Simulation summary

PBE0-D3(BJ)//ωB97X-D3(BJ) run on electron-impact fragmentation of AlFCl gas into the cation AlCl⁺ and the atomic anion F⁻ (remark: not checked against measurements) finished: thermochemical reaction threshold ΔE(0 K) = 10.51 eV
r2SCAN+rVV10 run on PCl3 adsorbed on a β-Si3N4(0001) surface terminated with 6.0 NH2 nm⁻² and 6.0 NH nm⁻², intact molecule, surface coverage 0.67 nm^-2 finished: shortest adsorbate-surface P(ads)···N(surf) contact (non-bonded) = 3.02 angstrom, largest change in phosphorus-chlorine bond length on adsorption = 0.041 angstrom
ωB97M-V/SMD//B3LYP-D4 run on wet-etch step in which aqueous HF2⁻ breaks the Si-Ge bond of the SiGe cluster model SiH3-GeH3, associative attack at 1 molar etchant, with 3 more water molecules included explicitly (remark: this method missed its lab check; ωB97M-V's barriers for Ge and SiGe are far above those from measured etch rates) finished: contribution of the gas-phase electronic energy to Δ‡G at T = 25 °C = 14.9 kJ/mol, implicit solvation contribution to the free energy barrier at 25 °C = 41.7 kJ/mol, ΔZPVE term in ΔG‡ (25 °C) = -15.1 kJ/mol, thermal enthalpy term ΔH‡_therm of the Gibbs energy of activation at 25 °C = 5.7 kJ/mol, entropy correction (-TΔS) to the Gibbs activation energy at 25 °C = 32.3 kJ/mol
ωB97M(2)//PBE0-D3(BJ) run on gas-phase reaction Si(NMe2)3(OiPr) → Si(NMe2)3(OH) + propene (remark: not checked against measurements) finished: reaction enthalpy at 298 K = 68.0 kJ/mol
PBEsol on r2SCAN geometries run on Ti (P63/mmc), slip by 1/3[2-1-10] on (0001) (remark: not checked against measurements; the true top may lie between two points) finished: unstable stacking energy, atoms relaxed laterally as well as along the fault normal = 403 mJ/m²
r2SCAN + Boltzmann transport with a constant mean free path run on MnP-type molybdenum monoarsenide, r2SCAN-relaxed structure, b < a < c (remark: this method missed its lab check) finished: ordinary R_H at 295 K (H ∥ a, low-field limit, negative if electron-like) = -4.57 ×10⁻¹⁰ m³/C, ordinary Hall coefficient for B ∥ b and ω_cτ ≪ 1 at 295 K (R_H < 0 for electrons) = -6.97 ×10⁻¹⁰ m³/C, low-field ordinary Hall coeff. (295 K, B ∥ c, n-type negative) = 2.52 ×10⁻¹⁰ m³/C, orientation-averaged normal Hall coefficient at 295 K (low field, negative for n-type conduction) = -3.01 ×10⁻¹⁰ m³/C
harmonic transition-state theory on rev-vdW-DF2 run on dissociation of Ta(CH3CH(CH2)CH3)Cl4* into Ta(CH3C(CH2)CH3)Cl4* and H* on Al-terminated Al3Ta(110) (remark: this method missed its lab check on barriers; the barrier may be too low, as DFT didn't follow the whole path) finished: base-10 logarithm of the forward reaction rate constant in s⁻¹ at 200 °C = 5.9, base-10 logarithm of the forward reaction rate constant in s⁻¹ at 300 °C = 7.1, base-10 logarithm of the forward reaction rate constant in s⁻¹ at 400 °C = 8.0, log10 of the reverse rate constant in s⁻¹ at 300 °C, per site at unit coverages = 10.5
HSE06 hybrid DFT run on α-quartz silicon(IV) oxide (P3_221), C on the O site complexed with C on the O site, charge +1, spin 1/2, about C1 symmetry, nucleus: O with 2 Si at 1.59 to 1.62 Å, 3.78 Å from the atom with the most spin (remark: this charge is never the stable one) finished: ¹⁷O HFC principal value A_ii (lowest in magnitude) = -12.9 MHz, ¹⁷O principal hyperfine coupling constant (middle by magnitude) = -13.0 MHz, ¹⁷O principal hyperfine coupling constant (largest in magnitude) = -19.0 MHz, core-polarisation term of the isotropic ¹⁷O HFCC = 1.16 MHz
r2SCAN meta-GGA run on tetragonal tungsten silicide (WSi2) (I4/mmm), Ta diffusion via vacancies, W-substitutional, in a pair with V_W, rich limits at Δμ_i = 0 or zero vacancy formation energy, whichever is reached first, without other compounds (remark: this method missed its lab check; may not be converged with the cell's size; a structure wasn't relaxed in its final electronic state; an upper bound; diffusion in real samples may be far faster) finished: Q with thermal equilibrium vacancies (W-rich limit) = 10.43 eV, Q with thermal equilibrium vacancies (Si-rich limit) = 9.49 eV
ωB97M-V//r2SCAN+rVV10 run on MeOH adsorbed on chlorinated rutile TiO2(110), with 2.6 terminal Cl and 2.6 bridging Cl per nm², intact molecule, surface coverage 0.87 nm^-2 (remark: not checked against measurements; depends on the slab's thickness) finished: adsorption energy, negative when adsorption is favourable = -1.53 eV
transition-state theory on rev-vdW-DF2//r2SCAN+rVV10 run on amorphous Al2O3 with 7.2 OH per nm², reaction [C4H9O3P]H* + MoO2Cl2 → [C4H9O3P]MoOCl2(OH)* at a full inhibitor layer of butylphosphonic acid (bound by BuPO3H2 + OH* → PC4H10O3* + H2O; 5.4 per nm²), 1.11 nm² cell, gas at 10 Pa (remark: not checked against measurements; an unconfirmed saddle; one patch of a glass that a learned potential made; the reference layer relaxed to a lower form; the slab has a lower form; with estimated vibrations) finished: activation energy for reaction out of the adsorbed state from the Arrhenius equation at 400 °C = 1.28 eV, log10 of the rate constant from the adsorbed state in s⁻¹ at 400 °C = 2.8, log10 of the backward rate constant (s⁻¹) at 400 °C = 7.0, log10 of the one-way (forward) rate per site in s⁻¹ at 400 °C, with no reverse reaction = -8.2
PBEsol on HSE06 geometries run on 4H-SiC (P63mc), N on C's site next to a vacancy of Si, 4H polytype, charge -2, spin 1/2, on the hexagonal site of C and the quasi-cubic site of Si, about C1 symmetry finished: spin population summed over all C atoms = 0.91 electrons, spin population summed over all N atoms = 0.01 electrons, spin population summed over all Si atoms = 0.09 electrons
PBE0-D3(BJ)//ωB97X-D3(BJ) run on gas-phase dissociative electron attachment e⁻ + SiBr(OMe)3 → Si(OMe)3 + Br⁻ (remark: not checked against measurements) finished: thermochemical reaction threshold ΔE(0 K) = 1.08 eV
ωB97M-V//ωB97X-D3(BJ) run on gas-phase dissociation Ti(vinyl)4⁻ → Ti(vinyl)3 + C2H3⁻ (remark: not checked against measurements) finished: reaction energy for dissociation at 0 K = 3.18 eV
RPBE//rev-vdW-DF2 run on AlBrI3* → AlI3* + Br* on the Al-terminated Al3Ti(110) surface finished: forward barrier E_a,fwd, referenced to the adsorbed reactant = 0.84 eV
HSE06 + transition-state theory with a kT/h prefactor run on SiO2 on Si(110), Si dangling bond (backed by three Si, a centre of the Pb family) near the interface, 0.9 Å into the Si from interface 1, total charge 0, reaction: Si• + NH3 → Si-NH2 + H (remark: one path at one site in one model; the released atom ends up bonded, not free; an end point may not be fully relaxed; more than one step, with one saddle converged; not checked against measurements) finished: base-10 logarithm of the reverse rate constant (s⁻¹) including zero-point energy at 125 °C = 6.5, base-10 logarithm of the reverse rate constant (s⁻¹) including zero-point energy at 400 °C = 9.4
rev-vdW-DF2 run on clean, 2×1-reconstructed (001) face of silicon, band of the As-H stretch of AsH2 bonded to Ge (the higher in wavenumber of 2 such; one mode per cell) at the reacting site after the step AsH3(g) → AsH2* + H* (at neighbouring atoms of two dimers in one row (bare Ge and bare Ge)), computational cell 2.4 nm² in area (remark: the product may have lower forms) finished: ν̃_harm = 2062 1/cm
PBEsol ΔSCF on r2SCAN+rVV10 geometries run on bare Mo(110) surface, F atom (bonded to Si) of intact adsorbed SiF4, adsorbate coverage of 0.89 per nm² (remark: not checked against measurements; at best metastable, as a reacted form is lower) finished: F 1s binding energy shift relative to F bonded to Si in gas-phase SiF4 (work function of the adsorbate-free surface added) = -3.92 eV
B2GP-PLYP-D3(BJ)//ωB97X-D3(BJ) run on the gas-phase dissociative electron attachment e⁻ + PtI4 → PtI3⁻ + I (remark: not checked against measurements) finished: thermochemical reaction threshold ΔE(0 K) = -2.46 eV
r2SCAN+rVV10//rev-vdW-DF2 run on the reaction cyclo[CCCHCHCHCH]* → CCHCHCHCHC* on Ru(10-11) (remark: the same calculation in rev-vdW-DF2 missed its lab check) finished: forward barrier E_a,fwd, referenced to the adsorbed reactant = 1.32 eV
r2SCAN with semicore states run on amorphous Ga-Zn oxide (Ga:Zn = 5:1), Ga atom (bonded to 5 O at 1.89 to 2.13 Å), defect-free, quenched sample 1 (remark: such values missed their lab check; a learned potential made the glass) finished: ⁷¹Ga QCC (C_Q) = -19.2 MHz
r2SCAN+rVV10 run on polar orthorhombic (Pca21) ZrO2 with Gd on 3.12% of the cation sites and Nb on 3.12% of the cation sites, stress-free, one quasi-random Zr30GdNbO64 cell, single domain, axis 1 the long one and 3 along the polarization as counted from fluorite (remark: not checked against measurements) finished: elastic stiffness constant C11 = 362 GPa, elastic stiffness constant C22 = 381 GPa, elastic stiffness constant C33 = 365 GPa, elastic stiffness constant C23 = 124 GPa, elastic stiffness constant C13 = 106 GPa, elastic stiffness constant C12 = 141 GPa
LAK on r2SCAN geometries run on amorphous multicomponent oxide with In, Ga and Zn cations in a mole ratio of 2:1:3, In atom (bonded to 6 O; 3.59 Å from the defect) at an O vacancy (charge +2; the missing O was bonded to 1 In and 2 Zn; nearest metals Zn at 2.2 Å, Zn at 2.3 Å, In at 2.4 Å, Zn at 3.1 Å and In at 3.1 Å) (remark: such values missed their lab check, which had only other elements; a learned potential made the glass) finished: ¹¹⁵In quadrupolar coupling constant C_Q = 196 MHz
a collision-limit estimate on ωB97M-V//PBE0-D3(BJ) run on gas-phase reaction GaCl2(NHMe) → GaCl2 + NHMe (remark: not checked against measurements) finished: upper limit of log10 k∞ (k∞ in s⁻¹) at 200 °C = -17.4, upper limit of log10 k∞ (k∞ in s⁻¹) at 300 °C = -11.1, upper limit of log10 k∞ (k∞ in s⁻¹) at 400 °C = -6.6